Computed values

1. monoclinic PbY₂Te₄ (C2/m, monoclinic): r²SCAN+rVV10 bulk modulus 31 GPa
2. orthorhombic ZnAl₄S₇ (Pmn2₁, orthorhombic): an optimally tuned hybrid with spin-orbit coupling theoretical band gap 5.32 eV